{"formula": "bare W(110) surface", "case": "tetrakis(dimethylamido)hafnium adsorbed on a full inhibitor layer of 1-hexene (bound by BuCHCH2 → C6H11* + ½ H2; 3.4 per nm²), 1.48 nm² cell", "xc": "transition-state theory on optB88-vdW//r²SCAN+rVV10", "remark": "not checked against measurements; with estimated vibrations", "Arrhenius activation energy of molecular desorption at 250 °C [eV]": 1.03, "150 °C rate constant for desorption as the intact molecule, as log10(k/s⁻¹)": 6.8, "250 °C rate constant for desorption as the intact molecule, as log10(k/s⁻¹)": 9.2, "350 °C rate constant for desorption as the intact molecule, as log10(k/s⁻¹)": 10.8}